DFT results

According to DFT (r2SCAN), CdI₃ [C2] (remark: doubtful) has an electron effective mass m* of 1.25 m_e. At the RPA@PBEsol level, GaFe₂ [P3̄m1] (remark: doubtful: it includes the strain energy of another functional's geometry) shows a heat of formation of -0.15 eV atom⁻¹.